First-principles data

Crystal; Symmetry; Functional; Electron effective mass m* [m_0]
TaS₂Br; Cmcm; r2SCAN+rVV10; 0.74
Rb3BaBi(P2O7)2; P21; DFT (r2SCAN); 7.80
C₃₀H₂₂Cl₂N₂O₄Pt; P1̄; r2SCAN+rVV10; 5.40
K₅AuAs₂; P6₃/mmc; r2SCAN+rVV10; 0.28